Calculated properties

| Formula | Case | Theory | Remark | Result |
|---|---|---|---|---|
| amorphous SiO2 with a surface OH density of 4.1 nm⁻² | C atom (in a molecule with no bond to the surface; bonded to 3 H and Si; one of 3 alike) of intact adsorbed trimethyl(pyrrolidino)silane, coverage = 0.69/nm2 | PBEsol ΔSCF on r2SCAN+rVV10 geometries | not checked against measurements; one small patch, and a learned potential made the glass; the surface is metastable, as it has a lower form; at best metastable, as a reacted form is lower | core-level C 1s binding-energy shift (relative to C bonded to 3 H and Si in gaseous SiMe3(NC4H8)) 0.48 eV |
| pristine ruthenium (0001) substrate | C atom (bonded to 4 C) of intact adsorbed tBuCOOH, coverage = 0.99/nm2 | PBEsol ΔSCF on r2SCAN+rVV10 geometries | not checked against measurements; the hole is probably overscreened in this small cell; a charge-transfer final state, so the main line may lie higher | core-level C 1s binding-energy shift (relative to C bonded to 4 C in gaseous tBuCOOH, after adding the adsorbate-free surface's work function) -0.42 eV |
| hydroxylated m-HfO2(-111) with terminal and bridging OH coverages of 2.3 and 2.3 nm⁻² | C atom (in CO2; bonded to 2 O, and to O of the surface) of reacted CO2 (turned into CHO3 (with OH from the slab, on Hf)), coverage = 0.76/nm2 | PBEsol ΔSCF on r2SCAN+rVV10 geometries | not checked against measurements; other products may be lower; less sure, as electrons probably drifted into a level that the hole pulls down | C 1s core-level shift with respect to C bound to 2 O atoms in gaseous CO2 -2.30 eV |
| bare Ir(111) | C atom (bonded to 2 O and C) of intact adsorbed EtCOOH, coverage 0.98 per nm² | RPBE ΔSCF on r2SCAN+rVV10 geometries | not checked against measurements | binding-energy shift of the C 1s photoelectron peak, vacuum-referenced by adding the adsorbate-free surface's work function, relative to C attached to 2 O and one C in gas-phase propanoic acid -1.93 eV |
| bare α-Al2O3 (0001) substrate | C atom (in C2F3O2; bonded to 3 F and C) of reacted CF3COOH (split into C2F3O2 (on Al) and H (on O)), coverage = 0.73/nm2 | r2SCAN ΔSCF on r2SCAN+rVV10 geometries | not checked against measurements; other products may be lower; less sure, as electrons probably drifted into a level that the hole pulls down | C 1s core-level shift with respect to C bound to 3 F and another C in gaseous CF3COOH -1.09 eV; relaxation contribution to the C 1s chemical shift, referenced to carbon bonded to 3 F and one C in the free CF3COOH molecule -1.28 eV |
| pristine tungsten (110) substrate | C atom (in C4H12N2Sn; bonded to 3 H and N; one of 4 alike) of reacted Sn(NMe2)4 (split into C4H12N2Sn (on W) and 2 × C2H6N (on W)), coverage = 0.88/nm2 | RPBE ΔSCF on r2SCAN+rVV10 geometries | not checked against measurements; other products may be lower; the hole is probably overscreened in this small cell; a charge-transfer final state, so the main line may lie higher | work-function-corrected C 1s binding energy shift (adsorbate-free surface Φ added) from C bonded to 3 H and N in tetrakis(dimethylamido)tin(IV) vapour -0.07 eV |
| bare Si(100) slab with p(2×2) dimer buckling | C atom (in CH3; bonded to 3 H, and to Si of the surface) of reacted ZnMe2 (split into CH3Zn (on Si) and CH3 (on Si)), coverage = 0.85/nm2 | PBEsol ΔSCF on r2SCAN+rVV10 geometries | not checked against measurements; other products may be lower | core-level C 1s binding-energy shift (relative to C bonded to 3 H and Zn in gaseous ZnMe2) -0.54 eV |
| bare a-InGaZnO4 surface | C atom (in CH3Al; bonded to 3 H and Al) of the adsorbed product of the step AlMe2* → AlMe* + Me* (earlier: AlMe3 monomer dissociates at its bond to Me), coverage = 0.86/nm2 | r2SCAN ΔSCF on r2SCAN+rVV10 geometries | not checked against measurements; one small patch, and a learned potential made the glass; the product may have lower forms | C 1s core-level shift (CLS) referenced to C coordinated by 3 H and Al in the free AlMe3 molecule 0.04 eV; C 1s XPS binding energy shift due to initial-state effects, relative to C attached to 3 H and Al in trimethylaluminum (TMA) vapor 1.15 eV; final-state (screening) part of the C 1s shift (relative to C bonded to 3 H and Al in gaseous AlMe3) -1.11 eV |
| (0001) surface of β-Si3N4 with NH2 and NH coverages of 6.0 and 6.0 nm⁻² | C atom (bonded to 3 H and C; one of 2 alike) of intact adsorbed AlMe2(OiPr), coverage = 0.67/nm2 | PBEsol ΔSCF on r2SCAN+rVV10 geometries | not checked against measurements | carbon 1s core-electron binding energy shift (ΔCEBE) relative to C bonded to 3 H and one C in gaseous (CH3)2AlOCH(CH3)2 -1.86 eV |
| O-covered Mo(110) (0.50 ML, threefold sites, 2×1) | C atom (bonded to 2 H and 2 C; 1.9 Å above the adsorbate-free surface's top heavy atom) of intact adsorbed 3-hexyne, coverage = 0.89/nm2 | r2SCAN ΔSCF on r2SCAN+rVV10 geometries | not checked against measurements; a bond of the surface opens | core-level C 1s binding-energy shift (relative to C bonded to 2 H and 2 C in gaseous hexyne, after adding the adsorbate-free surface's work function) -1.85 eV; initial-state part of the C 1s shift (relative to C bonded to 2 H and 2 C in gaseous hexyne, after adding the adsorbate-free surface's work function) 0.47 eV; final-state (screening) part of the C 1s shift (relative to C bonded to 2 H and 2 C in gaseous hexyne, after adding the adsorbate-free surface's work function) -2.32 eV |